Sr2MnPt7P3 (I-4m2) was studied in r2SCAN + spin-orbit coupling, where its orbital moment per Mn atom (M ∥ c) equals 0.027 μ_B and its μ_orb of Mn (spins ∥ a) equals 0.023 μ_B.
Within r2SCAN + spin-orbit coupling, Fe2NiPdN (P4/mmm) is found to have an orbital moment per Fe atom (M ∥ c) of 0.058 μ_B, an orbital moment per Pd atom (M ∥ c) of 0.036 μ_B and a μ_orb of Fe (spins ∥ a) of 0.046 μ_B.
AlFe2La2 (P4/mbm, no. 127) was studied in r2SCAN + spin-orbit coupling, where its orbital moment per La atom (M ∥ c) equals -0.012 μ_B, its orbital moment per Fe atom (M ∥ c) equals 0.043 μ_B, its orbital moment per Al atom (M ∥ c) equals -0.006 μ_B, its μ_orb of La (spins ∥ a) equals -0.013 μ_B, its μ_orb of Fe (spins ∥ a) equals 0.046 μ_B and its μ_orb of Al (spins ∥ a) equals -0.002 μ_B.
Within r2SCAN + spin-orbit coupling, Ga2Pt2FeMnTi2 (P-4m2, no. 115) is found to have an orbital moment per Mn atom (M ∥ c) of 0.048 μ_B, an orbital moment per Fe atom (M ∥ c) of 0.021 μ_B, a μ_orb of Mn (spins ∥ a) of 0.031 μ_B and a μ_orb of Fe (spins ∥ a) of 0.024 μ_B.
Within r2SCAN + spin-orbit coupling, La2Co2AlC (Immm) is found to have a μ_orb of La (spins ∥ b) of -0.005 μ_B, an orbital moment per La atom (M ∥ c) of -0.002 μ_B and an orbital moment per Co atom (M ∥ c) of 0.039 μ_B.
CoNi2Pt (I4/mmm) was studied in r2SCAN + spin-orbit coupling, where its orbital moment per Co atom (M ∥ c) equals 0.070 μ_B, its μ_orb of Co (spins ∥ a) equals 0.080 μ_B and its μ_orb of Ni (spins ∥ a) equals 0.020 μ_B.
Within r2SCAN + spin-orbit coupling, Sn4RuMn (I4/mcm, no. 140) is found to have an orbital moment per Mn atom (M ∥ c) of 0.006 μ_B and a μ_orb of Mn (spins ∥ a) of 0.029 μ_B.
Within r2SCAN + spin-orbit coupling, Zn2Mn (I41/amd, no. 141) is found to have an orbital moment per Mn atom (M ∥ c) of 0.010 μ_B and a μ_orb of Mn (spins ∥ a) of 0.010 μ_B.